Compound & System & Theory & Remark & Initial-state Ga 1s core-level shift (CLS) from the mean Ga binding energy in the defect-free film [eV] & ΔE$_B$(Ga 1s, initial state) with respect to the same site in the defect-free cell [eV] \\
\hline
underdense amorphous InGaZnO$_4$ of density 5.53 g/cm³ & Ga atom (bonded to 4 O; 2.51 Å from the defect) at an O vacancy holding two H (charge +2; as one H on metal and a hydroxyl; the missing O was bonded to 1 In and 2 Ga; nearest metals Ga at 1.7 Å, In at 2.2 Å, Ga at 2.5 Å, Zn at 3.0 Å and Ga at 3.5 Å) & r²SCAN & not checked against measurements; a learned potential made the glass; without the cell's charged background, about 0.2 eV higher per unit of positive charge; with the core hole its sign may differ & 0.18 & 0.25 \\